{"formula": "gas-phase reaction BH3(NCMe) → BH3 + MeCN", "case": "NCMe: acetonitrile", "xc": "a collision-limit estimate on r²SCAN-D4//PBE0-D3(BJ)", "remark": "not checked against measurements", "log10(k∞,max/s⁻¹) at 200 °C": 5.2, "log10(k∞,max/s⁻¹) at 300 °C": 7.3, "log10(k∞,max/s⁻¹) at 400 °C": 8.7}
{"formula": "amorphous InGaZnO4", "case": "O atom (bonded to 2 In and 1 Zn; 2.93 Å from the defect) at an O vacancy (charge +2; the missing O was bonded to 1 Ga and 3 Zn; nearest metals Zn at 2.1 Å, Zn at 2.6 Å, Zn at 2.7 Å, Ga at 2.9 Å and In at 3.5 Å)", "xc": "r²SCAN", "remark": "not checked against measurements; a learned potential made the glass; without the cell's charged background, about 0.2 eV higher per unit of positive charge; with the core hole its sign may differ", "initial-state O 1s binding energy relative to the average for oxygen in the defect-free film [eV]": -0.22, "O 1s binding energy shift in the initial-state approximation, relative to the same atom without the defect [eV]": 0.12}
{"formula": "reaction Ni(CH3NC(CH3)NCH2)(Me-amd)* → Ni(Me-amd)* + CH3NC(CH3)NCH2* on Al/Ni-terminated NiAl(110)", "case": "Me-amd: N,N'-dimethylacetamidinate", "xc": "optB88-vdW//rev-vdW-DF2", "remark": "the same calculation in rev-vdW-DF2 missed its lab check", "activation barrier relative to the adsorbed reactant [eV]": 0.31}
{"formula": "gas-phase reaction Al(C2H5)2(MeCp) → AlH(C2H5)(MeCp) + C2H4", "xc": "ωB97M(2)//PBE0-D3(BJ)", "remark": "the same calculation in ωB97M-V missed its lab check on main-group barriers", "Eyring activation enthalpy at 298 K (single step) [kJ mol⁻¹]": 165.0}
{"formula": "the product complex of the gas-phase ligand exchange Al(CH3CH(CH3)O)(CH3)2 + SiH2Cl2 → Al(CH3CH(CH3)O)(CH3)Cl + SiH2ClCH3", "case": "singlet", "xc": "ωB97X-D3(BJ)", "entropy relative to the separated reactants at 298 K and 1 bar [J/(mol K)]": -187.5, "Al–Cl bond length (additional bond between the reactants) [angstrom]": 2.43, "MBO(Al–Cl) for the additional bond between reactants 1 and 2": 0.42, "net charge of the first reactant fragment from Hirshfeld population analysis [e]": 0.01}
{"formula": "amorphous Al2O3 with 7.2 OH per nm²", "case": "reaction Ru(tmm)(CO)3 → Ru(tmm)(CO)2* + CO (Ru(tmm)(CO)3 = tricarbonyl(trimethylenemethane)ruthenium) at a full inhibitor layer of ethanol (bound by EtOH + OH* → C2H5O* + H2O; 5.4 per nm²), 1.11 nm² cell, gas at 10 Pa", "xc": "transition-state theory on ωB97M-V//r²SCAN+rVV10", "remark": "not checked against measurements; from a constrained structure, not a true saddle; one patch of a glass that a learned potential made; the final products' energy is unknown; the slab has a lower form; with estimated vibrations", "log10 of the net rate per site in s⁻¹ at 150 °C, for this reaction in the absence of competing ones": -47.5, "log10 of the net rate per site in s⁻¹ at 250 °C, for this reaction in the absence of competing ones": -38.5, "log10 of the net rate per site in s⁻¹ at 350 °C, for this reaction in the absence of competing ones": -32.3}
{"formula": "vacant O site in amorphous In–Ga–Zn oxide (In:Ga:Zn = 1:1:2)", "case": "E_F = E_CBM, μ = ½E(O2)", "xc": "r²SCAN", "remark": "a learned potential made the glass; not checked against measurements; some of its traps are shallow in r2SCAN, and may ionise in a larger cell", "site-to-site standard deviation of the formation energy in charge state 0 [eV]": 0.39}
{"formula": "gas-phase dissociative electron attachment e⁻ + MgCl(NEt2) → Mg(NEt2)⁻ + Cl", "xc": "PBE0-D3(BJ)//ωB97X-D3(BJ)", "remark": "not checked against measurements", "thermochemical onset at 0 K [eV]": 3.79}
{"formula": "the gas-phase dissociative electron attachment e⁻ + SiCl3(OH) → SiCl2(OH)⁻ + Cl", "xc": "r²SCAN-D4//ωB97X-D3(BJ)", "remark": "not checked against measurements", "thermochemical onset at 0 K [eV]": 2.34}
{"formula": "aluminium nitride", "sg": "P6_3mc, No. 186", "case": "Ca on Al's site at the inversion domain boundary of the type IDB* on (10-10), q = -1", "xc": "r²SCAN", "net atomic charge of Ca from Bader analysis, site nearest the fault plane [e]": 1.41, "d_NN(Ca), site closest to fault plane [angstrom]": 2.168, "calcium Bader net charge away from the fault (bulk-like site) [e]": 1.41, "d_NN(Ca) far from the fault [angstrom]": 2.184}
{"formula": "B4 zinc(II) oxide", "case": "Li–H defect pair (Li_Zn–H_i), charge 0, C3v symmetry, atom: the defect's Li, with 4 O, 1 H and 3 Zn as neighbours", "xc": "r²SCAN", "highest local vibrational mode (LVM) frequency with only this atom allowed to move [cm⁻¹]": 538, "middle principal Einstein frequency of the atom with the rest of the lattice held fixed [cm⁻¹]": 534, "Einstein wavenumber along the softest principal axis (all other atoms fixed) [cm⁻¹]": 379}
{"formula": "CHCHC* dissociation into CHC* + CH* on the silicon-terminated (210) surface of TiSi (b < c < a setting)", "xc": "rev-vdW-DF2", "C–C distance at the transition state (breaking bond) [angstrom]": 2.10, "transition-state imaginary-mode wavenumber with immobile slab atoms, sign dropped [cm⁻¹]": 371, "net Bader charge of the adsorbate at the transition state [e]": -2.67, "zero-point energy correction to the forward activation energy [eV]": -0.10}
{"formula": "amorphous In-Ga-O with In:Ga = 1:2", "case": "O atom (bonded to 2 In and 1 Ga; 2.90 Å from the defect) at an O vacancy (charge 0; the missing O was bonded to 4 In; nearest metals In at 1.9 Å, In at 2.1 Å, In at 2.2 Å, Ga at 3.3 Å and In at 3.6 Å)", "xc": "LAK on r²SCAN geometries", "remark": "such values missed their lab check; a learned potential made the glass", "C_Q(¹⁷O) [MHz]": 4.68}
{"formula": "ScAl7N8", "sg": "Cm", "case": "Ga on Sc's site, an ordered alloy, with the pure elements as reservoirs", "xc": "HSE", "remark": "a hybrid suits this metal reservoir poorly; not checked against measurements", "defect formation energy at mid-gap [eV]": 1.75, "favoured charge state with the Fermi energy at the middle of the band gap [e]": 0.00, "energy of formation for net charge 0 with the electron chemical potential at the VBM [eV]": 1.75}
{"formula": "a-InGaZnO (In:Ga:Zn = 1:2:1)", "case": "In atom (bonded to 5 O; 3.66 Å from the defect) at an O vacancy holding one H (charge +1; as H on metal; the missing O was bonded to 1 In, 2 Ga and 1 Zn; nearest metals Ga at 1.8 Å, In at 2.0 Å, Ga at 2.5 Å, Zn at 2.6 Å and Ga at 3.7 Å)", "xc": "r²SCAN", "remark": "not checked against measurements; a learned potential made the glass; without the cell's charged background, about 0.2 eV higher per unit of positive charge; with the core hole its sign may differ", "initial-state In 1s binding energy relative to the average for indium in the defect-free film [eV]": 0.07, "In 1s binding energy shift in the initial-state approximation, relative to the same atom without the defect [eV]": 0.05}
{"formula": "hydroxylated monoclinic HfO2(-111) with terminal and bridging OH densities of 2.3 and 2.3 nm⁻² respectively", "case": "band of the O-H stretch of weakly hydrogen-bonded OH bonded to Hf (the lower in wavenumber of 2 such; one mode per cell) at the reacting site after the step O-H* + HfI4 → O-HfI3* + HI, slab model with a cell area of 1.3 nm²", "xc": "rev-vdW-DF2", "remark": "the product may have lower forms", "average length of the bonds undergoing the stretching vibration [angstrom]": 0.979}
{"formula": "a-InGaZnO (In:Ga:Zn = 3:1:1)", "case": "O atom (neighbours Zn at 1.95 Å (which has 4 O), In at 2.04 Å (4 O), In at 2.11 Å (6 O); 3.3 Å from the defect) at an O vacancy (charge +1; the missing O was bonded to 2 In and 1 Ga; nearest metals Ga at 1.8 Å, In at 2.0 Å, In at 2.9 Å, In at 3.3 Å and Zn at 3.3 Å)", "xc": "r²SCAN", "remark": "not checked against measurements; a learned potential made the glass; this form is never the stable one in HSE06", "one-third of the trace of the ¹⁷O hyperfine tensor [MHz]": -35.5, "principal ¹⁷O HFCC (smallest in magnitude) [MHz]": -27.4, "intermediate-magnitude principal value of the ¹⁷O hyperfine tensor [MHz]": -27.6, "largest-magnitude principal component of the oxygen-17 hyperfine interaction [MHz]": -51.5}
{"formula": "amorphous MoO3 with 4.1 × 10¹⁴ OH/cm² (model of Mo native oxide)", "case": "reaction O-H* + MoOF4 → O-MoF4(OH)*, 1.46 nm² periodic slab model", "xc": "HSE06-D3(BJ)//r²SCAN+rVV10", "remark": "r2SCAN+rVV10 missed its lab check on barriers; from a constrained structure, not a true saddle; one patch of a glass that a learned potential made", "activation barrier from the adsorbed state [eV]": 1.29, "transition-state energy relative to the separated reactants [eV]": 0.43}
{"formula": "nickel disilicide", "sg": "Fm-3m, No. 225", "case": "free-standing 1.66 nm diameter [100] nanowire, 90 atoms per unit cell, composition Ni30Si60, T = 300 K, transport along the wire axis", "xc": "RPBE on rescaled r²SCAN geometries", "remark": "not checked against measurements; the k-mesh may miscount a channel", "ballistic conductance for a Fermi level shift of -0.2 eV [G₀]": 11.3, "ballistic conductance for a Fermi level shift of -0.1 eV [G₀]": 9.83, "ballistic conductance for a Fermi level shift of +0.1 eV [G₀]": 9.82, "ballistic conductance for a Fermi level shift of +0.2 eV [G₀]": 9.98}
{"formula": "a-InGaZnO (In:Ga:Zn = 2:2:1)", "case": "In atom (bonded to 6 O at 2.08 to 2.26 Å), pristine structure from quench run 5", "xc": "LAK on r²SCAN geometries", "remark": "such values missed their lab check, which had only other elements; a learned potential made the glass", "¹¹⁵In quadrupolar coupling constant C_Q [MHz]": 160}
{"formula": "Mo/Mo3Si(110) adlayer system with atomic Mo on the Si termination", "case": "periodic surface cell of 1.35 square nanometres", "xc": "optB88-vdW//rev-vdW-DF2", "remark": "not checked against measurements; lies above a mixture of thinner and denser layers in rev-vdW-DF2", "E_form per adsorbate (mean, 3.0 nm⁻², μ_Mo = bulk Mo) [eV]": 0.83, "E_form per adsorbate (mean, 5.9 nm⁻², μ_Mo = bulk Mo) [eV]": 0.69, "E_form per adsorbate (mean, 8.9 nm⁻², μ_Mo = bulk Mo) [eV]": 0.68, "E_form per adsorbate (mean, 10.3 nm⁻², μ_Mo = bulk Mo) [eV]": 0.64, "E_form per adsorbate (mean, 11.8 nm⁻², μ_Mo = bulk Mo) [eV]": 0.60, "E_form per adsorbate (mean, 13.3 nm⁻², μ_Mo = bulk Mo) [eV]": 0.57}
{"formula": "clean Pd(111) surface after uptake of 11.4 H atoms/nm²", "case": "removal of one surface atom as Pd(g), in-plane supercell area: 0.79 nm2", "xc": "rev-vdW-DF2//r²SCAN+rVV10", "remark": "not checked against measurements; an upper bound; its electronic state is in doubt; r2SCAN+rVV10's magnetism here may be an artefact", "removal energy at the easiest site found, with any ligands taken from the surface [eV]": 5.06}
{"formula": "antipolar orthorhombic (Pbca) HfO2 with Sr on 3.12% of the cation sites and compensating vacancies on 1.56% of the O sites", "case": "clamped to the polar phase's (001) plane at -1% biaxial strain, in its own lowest orientation, one quasi-random Hf31SrO63 cell", "xc": "r²SCAN", "remark": "not checked against measurements", "shortest lattice parameter of the pseudocubic cell [angstrom]": 4.985, "second-longest pseudocubic lattice parameter [angstrom]": 5.115, "long-axis lattice parameter of the pseudocubic cell [angstrom]": 5.207}
{"formula": "a-InGaZnO (In:Ga:Zn = 1:3:6)", "case": "Zn atom (neighbours O at 1.88, 1.96, 2.03 and 2.06 Å; nearest metal Zn at 2.80 Å; 2.29 Å from the defect) at an O vacancy (charge +1; the missing O was bonded to 1 Ga and 3 Zn; nearest metals Zn at 1.8 Å, Zn at 2.1 Å, Zn at 2.3 Å, Ga at 2.7 Å and Zn at 2.9 Å)", "xc": "LAK on r²SCAN geometries", "remark": "a learned potential made the glass; this form is never the stable one in HSE06", "s-like net spin within the atom's PAW radius [electrons]": -0.002, "p-orbital spin population in the atom's PAW sphere [electrons]": -0.002, "d contribution to the atomic spin moment inside the PAW sphere [electrons]": 0.004}
{"formula": "bare molybdenum(110)", "case": "reaction C2H5S* + H2 → EtSH + H* at a full inhibitor layer of ethanethiol (bound by EtSH → C2H5S* + ½ H2; 5.9 per nm²), 1.54 nm² periodic slab model", "xc": "RPBE//r²SCAN+rVV10", "remark": "r2SCAN+rVV10 missed its lab check on layers' densities and losses", "reaction energy with the products still adsorbed, referenced to the separated reactants [eV]": 1.08, "reaction energy between isolated reactants and isolated products [eV]": 0.26, "ΔE_des (gaseous product) [eV]": -0.82}
{"formula": "clean W(110) surface after uptake of 10.6 F atoms/nm²", "case": "reaction HF(g) → F(surface) + 1/2 H2(g), in-plane supercell area: 0.85 nm2", "xc": "RPBE//r²SCAN+rVV10", "remark": "r2SCAN+rVV10 missed its lab check", "integral reaction energy at this coverage, averaged from zero coverage [eV]": -0.83}
{"formula": "cleavage of the Al(NH2)–Cl bond in gas-phase AlCl(NH2)", "xc": "B2GP-PLYP-D3(BJ)//ωB97X-D3(BJ)", "remark": "not checked against measurements", "bond dissociation energy at 0 K [eV]": 3.32}
{"formula": "zinc-blende SiGe", "sg": "F-43m", "case": "vacancy of Ge next to interstitial F, an ordered alloy, charge -1, spin 1, about Cs symmetry, nucleus: Si with 4 Ge at 2.40 to 2.42 Å, 2.42 Å from the atom with the most spin, mean of 2 alike, the lower in isotropic coupling's size of 2 such", "xc": "r²SCAN on HSE06 geometries", "remark": "the isotropic part lacks core polarization", "²⁹Si isotropic hyperfine coupling constant [MHz]": -12.6, "²⁹Si dipolar hyperfine coupling T (A∥ = a_iso + 2T) [MHz]": -2.58}
{"formula": "amorphous SiO2 with 4.1×10¹⁴ OH/cm²", "case": "reaction O-H* + Hf(OiPr)4 → O-Hf(OiPr)3* + iPrOH (Hf(OiPr)4 = tetraisopropoxohafnium), 10 Pa gas pressure, 1.45 nm² cell", "xc": "transition-state theory on HSE06-D3(BJ)//r²SCAN+rVV10", "remark": "r2SCAN+rVV10 missed its lab check on sticking probabilities; a lower path may exist; one patch of a glass that a learned potential made; the slab has a lower form", "log10 of the net rate per site in s⁻¹ at 150 °C, for this reaction in the absence of competing ones": 4.1, "log10 of the net rate per site in s⁻¹ at 250 °C, for this reaction in the absence of competing ones": 4.1, "log10 of the net rate per site in s⁻¹ at 350 °C, for this reaction in the absence of competing ones": 4.0, "log10 of the net rate per site in s⁻¹ at 450 °C, for this reaction in the absence of competing ones": 3.8}
{"formula": "an O vacancy near the interface of amorphous HfO2 on amorphous InGaZn4O7", "case": "5.5 Å into the amorphous InGaZn4O7 from interface 1, at a site bonded to 1 In + 3 Zn", "xc": "HISS", "remark": "one site in one model; a metastable level in HSE06; the glass itself may hold the carrier; not converged with the cell's size; the same calculation in HSE06 missed its lab check", "(+1/0) charge transition level above the VBM of amorphous InGaZn4O7 [eV]": 2.84}
{"formula": "YZnSn", "sg": "P6_3/mmc, No. 194", "case": "after r2SCAN structural relaxation", "xc": "r²SCAN + spin-orbit coupling", "resistivity–mean free path product for transport along a, constant-λ approximation [×10⁻¹⁶ Ω m²]": 47.6, "ρλ along the c axis at constant λ [×10⁻¹⁶ Ω m²]": 88.2, "product of bulk resistivity and electron mean free path ρ_0λ (constant λ, conductivity averaged over directions) [×10⁻¹⁶ Ω m²]": 56.3}
{"formula": "Pd2Al3", "sg": "P-3m1, No. 164", "case": "0.2 at% Pd above stoichiometry", "xc": "PBEsol + dilute-defect thermodynamics", "remark": "the same calculation in r2SCAN missed its lab check on diffusion in compounds; a lower path may exist", "effective activation energy for diffusion in the basal plane via the Al antisite-vacancy pair at 300 °C (formation + migration) [eV]": 4.38, "effective activation energy for diffusion in the basal plane via the Pd antisite-vacancy pair at 300 °C (formation + migration) [eV]": 4.28, "total effective activation energy for diffusion perpendicular to the c axis by vacancy pairs (divacancies) at 300 °C, formation plus migration [eV]": 4.13}